When Ni4Cu20Be22PbSn [P4mm] is calculated with DFT-r2SCAN (remark: the magnetic order is undecided), the net magnetic moment is 0.00 μB per atom.

We ran r²SCAN+rVV10 on Cu3Be2Ga3Te8 [P-4] and found that its net magnetic moment is 0.00 μB per atom.

We ran DFT-r2SCAN on tetragonal BaNi2P4 and found that its net magnetic moment is 0.00 μB per atom.

We ran r²SCAN+rVV10 on Tl2CuVSe4 [Pmn2_1] and found that its net magnetic moment is 0.00 μB per atom.

When Ba3W2O9 [R-3c] is calculated with DFT-HSE06, the net magnetic moment is 0.00 μB per atom.

We ran DFT-PBEsol on arcanite (potassium sulfate) and found that its net magnetic moment is 0.00 μB per atom.

We ran DFT-r2SCAN on SrNiBN [P4/nmm] and found that its net magnetic moment is 0.00 μB per atom.

We ran r²SCAN+rVV10 on Cr2Ge3O12 [I-4] and found that its net magnetic moment is 0.00 μB per atom.

When LuAuS2 [R-3m] is calculated with DFT-HSE06, the net magnetic moment is 0.00 μB per atom.

When Rb2LaSb4O12F [C2/m] is calculated with r²SCAN+rVV10, the net magnetic moment is 0.00 μB per atom.

When LiIn2AsTe2 [I-4m2] is calculated with r²SCAN+rVV10, the net magnetic moment is 0.00 μB per atom.

When MgBe3Te2Se2 [Pmn2_1] is calculated with DFT-r2SCAN, the net magnetic moment is 0.00 μB per atom.

We ran DFT-r2SCAN on Pd3PtSb4 [P6_3/mmc] and found that its net magnetic moment is 0.00 μB per atom.

When NaN4 [I4_1/amd] is calculated with r²SCAN+rVV10, the net magnetic moment is 0.00 μB per atom.

We ran DFT-r2SCAN on WMo2Se6 [Cmcm] and found that its net magnetic moment is 0.00 μB per atom.

We ran DFT-r2SCAN on La2Pd6B [R-3m] and found that its net magnetic moment is 0.00 μB per atom.

When TlSr2AlO5 [Ima2] is calculated with DFT-HSE06, the net magnetic moment is 0.00 μB per atom.

When Cu2HgGeTe2S2 [Fmm2] is calculated with r²SCAN+rVV10, the net magnetic moment is 0.00 μB per atom.

We ran DFT-r2SCAN on Ta3Cr2Si3B [P6_3/mcm] and found that its net magnetic moment is 0.00 μB per atom.

We ran r²SCAN+U+rVV10 on CrOF [P-3] and found that its net magnetic moment is 0.00 μB per atom.

When Na3Be2ZnP3 [Cmcm] is calculated with DFT-r2SCAN, the net magnetic moment is 0.00 μB per atom.

We ran r²SCAN+rVV10 on CaMgTe2 [Pnma] and found that its net magnetic moment is 0.00 μB per atom.

We ran r²SCANh on Mg16TcSb7N24 [Pm] (remark: the magnetic order is undecided) and found that its net magnetic moment is 0.04 μB per atom.

When BaSrTa2O4N2 [Cmc2_1] is calculated with r²SCAN+rVV10, the net magnetic moment is 0.00 μB per atom.

When Na2MgSbI [P4/nmm] is calculated with optB86b-vdW, the net magnetic moment is 0.00 μB per atom.

We ran DFT-PBEsol on Ba2Si [Pnma] and found that its net magnetic moment is 0.00 μB per atom.

When Ti2Fe4AlSb [P4/mmm] is calculated with DFT-r2SCAN, the net magnetic moment is 0.00 μB per atom.

When Ti13Se10S16 [P-3m1] is calculated with r²SCAN+rVV10, the net magnetic moment is 0.00 μB per atom.

We ran DFT-r2SCAN on Mn5Co4Au4Sn [Cmmm] and found that its net magnetic moment is 0.00 μB per atom.

We ran r²SCAN+rVV10 on ThAl4C4 [I4/m] and found that its net magnetic moment is 0.00 μB per atom.

We ran r²SCAN+rVV10 on LiCd2Al5Te10 [P1] and found that its net magnetic moment is 0.00 μB per atom.

When BeGa23Nb5PO48 [Cm] is calculated with DFT-r2SCAN (remark: the magnetic order is undecided), the net magnetic moment is 0.01 μB per atom.